* amorphous In-Zn oxide (In:Zn = 2:1), O atom (bonded to 2 In and 2 Zn; 2.94 Å from the defect) at interstitial H (charge -1; as a hydroxyl; nearest metals Zn at 2.4 Å, Zn at 2.7 Å, Zn at 2.7 Å, In at 2.8 Å and In at 2.9 Å): HSE06 on r2SCAN geometries (remark: such values missed their lab check; a learned potential made the glass; it may ionize in a larger cell; metals trap two of the electrons, and in HSE06 such forms are almost never as stable as charge +1; includes a lasting rearrangement of the glass) ¹⁷O quadrupole coupling C_Q (eQV_zz/h) -3.27 MHz
* amorphous Ga-Zn oxide (Ga:Zn = 2:1), O atom (bonded to 2 Ga and 1 Zn; 2.60 Å from the defect) at an O vacancy holding one H (charge -1; as H on metal; the missing O was bonded to 3 Ga; nearest metals Ga at 1.2 Å, Ga at 1.8 Å, Ga at 2.8 Å, Ga at 2.9 Å and Zn at 3.5 Å): LAK on r2SCAN geometries (remark: such values missed their lab check; a learned potential made the glass; metals trap two of the electrons) ¹⁷O quadrupole coupling C_Q (eQV_zz/h) 5.57 MHz
* amorphous In-Ga-Zn-O (In:Ga:Zn = 3:1:1), O atom (bonded to 2 In and 1 Ga; to 3 In and 1 Ga without the defect; 1.44 Å from the defect) at interstitial H (charge -1; as a hydroxyl; nearest metals Zn at 2.3 Å, In at 2.5 Å, Zn at 2.5 Å, In at 2.7 Å and In at 3.0 Å): HSE06 on r2SCAN geometries (remark: such values missed their lab check; a learned potential made the glass; metals trap two of the electrons, and in HSE06 such forms are almost never as stable as charge +1) ¹⁷O quadrupole coupling C_Q (eQV_zz/h) 2.77 MHz
* amorphous In-Ga oxide (In:Ga = 2:1), O atom (bonded to 2 In and 1 Ga; to 2 In and 2 Ga without the defect; 3.00 Å from the defect) at two interstitial H from a split H2 (charge 0; as one H on metal and a hydroxyl; the metals nearest to either H are In at 1.8 Å, Ga at 2.6 Å, In at 2.7 Å, In at 2.7 Å and In at 2.8 Å): LAK on r2SCAN geometries (remark: such values missed their lab check; a learned potential made the glass; the sign means little, as η is near 1) ¹⁷O quadrupole coupling C_Q (eQV_zz/h) 3.69 MHz
* amorphous In-Ga-Zn oxide (In:Ga:Zn = 3:2:1), O atom (bonded to 2 In and 1 Ga; 2.59 Å from the defect) at an O vacancy holding one H (charge +1; as H on metal; the missing O was bonded to 1 In, 2 Ga and 1 Zn; nearest metals Ga at 1.9 Å, In at 2.4 Å, Zn at 2.5 Å, Ga at 2.6 Å and Ga at 3.5 Å): DFT (r2SCAN) (remark: such values missed their lab check; a learned potential made the glass; the sign means little, as η is near 1) ¹⁷O quadrupole coupling C_Q (eQV_zz/h) 5.36 MHz, η (EFG) 0.94
* amorphous In-Ga-Zn oxide (In:Ga:Zn = 2:3:1), O atom (bonded to 1 In and 2 Ga; 3.34 Å from the defect) at interstitial H (charge -1; as a hydroxyl; nearest metals In at 2.3 Å, Ga at 2.5 Å, Ga at 2.6 Å, Ga at 2.7 Å and Zn at 3.0 Å): LAK on r2SCAN geometries (remark: such values missed their lab check; a learned potential made the glass; metals trap two of the electrons, and in HSE06 such forms are almost never as stable as charge +1; includes a lasting rearrangement of the glass) ¹⁷O quadrupole coupling C_Q (eQV_zz/h) 4.53 MHz
* amorphous In-Ga-Zn-O (In:Ga:Zn = 10:1:1), O atom (bonded to 4 In at 2.09 to 2.25 Å), defect-free, quenched sample 7: HSE06 on r2SCAN geometries (remark: such values missed their lab check; a learned potential made the glass) ¹⁷O quadrupole coupling C_Q (eQV_zz/h) -3.77 MHz
* amorphous Ga-Zn oxide (Ga:Zn = 1:1), O atom (bonded to 1 Ga and 2 Zn; 3.49 Å from the defect) at an O vacancy (charge +2; the missing O was bonded to 2 Ga and 1 Zn; nearest metals Ga at 3.0 Å, Zn at 3.0 Å, Ga at 3.0 Å, Ga at 3.0 Å and Ga at 3.7 Å): HSE06 on r2SCAN geometries (remark: such values missed their lab check; a learned potential made the glass; includes a lasting rearrangement of the glass) ¹⁷O quadrupole coupling C_Q (eQV_zz/h) 5.76 MHz